Simulation summary

r2SCAN gives trigonal ordered In$_{0.25}$Ga$_{0.75}$Se (P3m1, #156) ((0001)-plane biaxial strain: -1%) a hole effective mass (harmonic mean over directions) of 0.269 m0.
HSE06@PBE gives a sheet of MoSeTe (-0.75% in-plane uniaxial strain perpendicular to the shortest lattice vector) (remark: doubtful) an electron affinity χ of 3.8 eV.